| compound | symmetry | theory | volume per atom [A^3/atom] |
|---|---|---|---|
| ZrTi3Si2Ge2 | Pm | SevenNet-0 (machine-learned potential) | 16 |
| RuRhGaGe | F$\bar{4}$3m, cubic | MACE-MPA-0 (machine-learned potential) | 14 |